Simulation summary

monoclinic zirconia (P21/c), (v_O + Nb_Zr) complex, charge +1, on the O site with 3 Zr at 2.05 to 2.16 Å, atom: Nb with 6 O at 1.90 to 2.31 Å, part of the defect by r2SCAN ΔSCF (remark: such values missed their lab check, which had only other elements) -> Nb 3d binding energy minus that of niobium substituting for zirconium in charge state +1 -1.60 eV, initial-state Nb 3d binding-energy shift with respect to the Nb_Zr defect with charge +1 -1.11 eV, core-hole screening contribution to the Nb 3d binding-energy shift with respect to substitutional Nb_Zr with charge +1 -0.49 eV